## LiLaCdAs<sub>2</sub> (space group Pmmm)
BLYP results
density of electronic states g(E) within roughly 0.4 eV on either side of the Fermi level: 0.339 states/eV per atom

## SnBiSbTe<sub>4</sub>, 2D form, 180°-twisted bilayer with Te directly above non-interfacial Te
PW91 results
remark: doubtful
EA: 4.33 eV

## Hf2CN (space group P4/nmm), 2 + 2 superlattice
PBE results
D<sub>calc</sub>: 13.12 g/cm3
average nearest-neighbor distance: 2.259 Å
a-axis length: 3.244 Å
lattice parameter c: 9.216 Å
average nearest-neighbor distance around N (CN = 6): 2.311 Å
average nearest-neighbor distance around C (CN = 6): 2.286 Å

## CaLa (space group P4/nmm), superlattice, 2/2 stacking
PBEsol results
ρλ along the c-axis: 25.20 10⁻¹⁶ Ω m²

## HfWN<sub>2</sub> (space group P-6m2)
PBE results
density of electronic states g(E) within roughly 0.4 eV on either side of the Fermi level: 0.310 states/eV per atom

## WTe<sub>2</sub>, 2D form, bilayer, 0° twist, Te atop W
PBEsol results
remark: doubtful
EA: 3.66 eV

## Mn2Fe2CoNi (space group P4mm), 1 + 1 superlattice
LDA results
density of electronic states g(E) within roughly 0.4 eV on either side of the Fermi level: 1.490 states/eV per atom
spin polarization ratio near the Fermi energy: 5.71 %
maximum site-projected spin moment: 2.396 μB

## NbS<sub>2</sub>, 2D form, double layer, interlayer rotation 180°, S at the Nb top site
LDA results
vacuum work function: 5.62 eV